Simulation summary

1. MoSTe (R3m): DFT-LDA formation energy from the elements -0.65 eV atom⁻¹
2. WSSe, two-dimensional (2D) nanosheet, -1.6% in-plane biaxial strain: DFT (r2SCAN) avg. NN distance r_NN 2.444 Å, geometric thickness (center to center of the outermost atoms) 3.260 Å, smallest first-neighbour distance of tungsten 2.406 Å, longest W bond length in the first coordination shell 2.520 Å
3. In3BAs4 (Pm): DFT (PBE) crystallographic density D_x 5.414 g/cm3, avg. NN distance r_NN 2.390 Å, a 6.800 Å, lattice parameter b 4.090 Å, lattice constant c 7.224 Å, lattice parameter β (conventional cell) 90.08 degrees
4. MnRh2NiAl4 (Cmmm): DFT (PBEsol) V/N 12.7 Å3/atom
5. Zn2HfSnO6 (P21/c), (010) plane strained biaxially by +3%, remaining dimensions unchanged: MACE-MPA-0 (machine-learned potential) strain energy per atom 24.39 meV per atom, average in-plane stress (tensile positive) 10.62 GPa
6. PbGe3Si2N8 (Pm), -2.4% strain applied along the [010] axis: DFT (PBE) a 8.035 Å, lattice parameter b 3.033 Å, lattice constant c 8.175 Å, crystallographic density D_x 5.598 g/cm3, avg. NN distance r_NN 1.811 Å, smallest first-neighbour distance of lead 2.089 Å
7. Ga4SbAs2P (P-42m), +1% biaxial strain in the (001) plane: DFT (PBEsol) strain energy per atom 1.576 meV per atom, average in-plane stress (tensile positive) 1.021 GPa
8. Ni2CuZn3 (P4/mmm), biaxially strained by +1% in the (110) plane: DFT (PBEsol) a 2.671 Å, lattice constant c 10.01 Å, crystallographic density D_x 8.774 g/cm3, avg. NN distance r_NN 2.489 Å, smallest first-neighbour distance of copper 2.566 Å, longest Cu bond length in the first coordination shell 2.671 Å
9. Hf2VSe6, sheet, +0.5% biaxial strain in its plane: DFT (PBE) avg. NN distance r_NN 2.608 Å, geometric thickness (center to center of the outermost atoms) 3.211 Å, smallest first-neighbour distance of vanadium 2.562 Å, longest V bond length in the first coordination shell 2.571 Å
10. K2NaScF6 (P4/mmm), +1.6% biaxial strain in the (110) plane, other dimensions held: DFT (PBE) (remark: doubtful) m_e* 4.77 m0
11. Ir2NiSi6 (Immm): MACE-MPA-0 (machine-learned potential) compression modulus 174 GPa
12. TlMnGe2O6 (C2/c): PBE+U formation energy from the elements -1.87 eV atom⁻¹
13. Au3CuBi4 (P2/m): DFT (r2SCAN) calculated bandgap energy 0.00 eV
14. CsO3Cl (R3m), fixed RbO3Cl cell: r²SCAN+D4 calculated minimum vertical band gap 5.474 eV
15. spinel Mg2VO4, FM ordering: PBEsol+U net magnetization 0.14 Bohr magnetons per atom
16. GaAl2InO6 (R3), +0.75% shear strain between [1-100] and [0001]: HSE06@PBE calculated bandgap energy 4.93 eV